Calculated properties

We ran DFT (r2SCAN) on tetragonal Au₂YSi₂ (P4/nmm, tetragonal) and found that its unscreened free-carrier plasma energy ħω_p is 3.80 eV, its minimum Drude plasma frequency over polarization directions is 2.49 eV, its lowest plasmon excitation energy is 15.04 eV, its percentage of solar radiation absorbed by an opaque slab is 45 %, its VLT (10 nm film) is 18 % and its width of the energy range where the principal components of Re ε differ in sign is 0.00 eV.

We ran DFT (r2SCAN) on monoclinic Pu₃CuK₂O₁₂ (C2/m, monoclinic) and found that its average volume per atom is 16 Å^3/atom.

We ran DFT (r2SCAN) on trigonal Co₃Fe₂Ge (P-3m1, trigonal) and found that its N_3d(EF) of Fe in states/(eV·Fe atom) is 0.11, its N_3d(EF) of Co in states/(eV·Co atom) is 0.095, its N_4s(EF) of Ge in states/(eV·Ge atom) is 0.033 and its N_4p(EF) of Ge in states/(eV·Ge atom) is 0.22.

When monoclinic PuCsCl₅ (C2/c, monoclinic) is calculated with r2SCAN+rVV10, the effective mass of electrons along the crystallographic c axis is 8.1 m_0.

We ran DFT (r2SCAN) on Rh2Ge (Fm-3m) and found that its volume-specific absorption cross-section σ_abs/V of a small sphere in H₂O (400–700 nm) is 26 μm²/μm³ and its volume-specific absorption cross-section σ_abs/V of a small sphere in H₂O (700–1350 nm) is 5.1 μm²/μm³.

We ran DFT (r2SCAN) on Pd5AuIn2 (Pbam) and found that its color coordinate L* is 85, its CIELAB a* (+ red, − green) is 0.00, its b* is 7 and its chroma (C*ab) is 7.

When C19H3Cl9N2S2 (P-1) is calculated with r2SCAN+rVV10, the E_hull is 239 meV atom⁻¹, the atomisation energy per atom is 5.13 eV/atom and the mass per unit volume is 2.02 g/cm^3.

When monoclinic Zn₅Cu₂ (C2/c, monoclinic) is calculated with DFT (r2SCAN), the ε″ (interband, 3 eV) is 20 and the ε″ (interband, 5 eV) is 4.3.